DFT results

Ca$_{2}$Hf$_{5}$Be$_{12}$ intermetallic (R$\bar{3}$m, no. 166), (0001) face by r2SCAN meta-GGA -> vacuum work function 3.33 eV
H3C–Si(O)(O)–S–Si–OH dimers at +0.5% strain by DFT (PBE) -> strain and steric energy 0.97 eV per dimer, ionization potential (IP) 4.34 eV